Simulation summary

According to DFT-r2SCAN, diffusive transport of Ni in a bulk bcc W matrix (remark: this method missed its lab check) has a migration energy of the Ni–vacancy pair on W sites of 1.75 eV and a migration barrier of the Ni interstitial or interstitialcy of 0.11 eV.